amorphous InGaZnO4, Ga atom (bonded to 4 O; 3.63 Å from the defect) at an O vacancy (charge +2; the missing O was bonded to 1 In, 1 Ga and 2 Zn; nearest metals Zn at 1.9 Å, Ga at 2.4 Å, Zn at 2.5 Å, In at 2.6 Å and Ga at 3.4 Å) by HSE06 on r2SCAN geometries (remark: such values missed their lab check; a learned potential made the glass; includes a lasting rearrangement of the glass) → C_Q(⁷¹Ga) 17.8 MHz
amorphous In-Ga oxide (In:Ga = 1:1), Ga atom (bonded to 6 O; 3.43 Å from the defect) at interstitial H (charge -1; as H on metal; nearest metals In at 1.8 Å, Ga at 2.1 Å, In at 2.3 Å, Ga at 3.3 Å and In at 3.4 Å) by r2SCAN (remark: such values missed their lab check; a learned potential made the glass; usually not the lowest form at this charge) → C_Q(⁷¹Ga) 18.2 MHz, quadrupole asymmetry parameter η 0.24